Computed values

When Ge4S4SeTe3 [R3m] is calculated with PET-MAD-S 1.6 (machine-learned potential), the cell volume per atom is 24 Å³ per atom.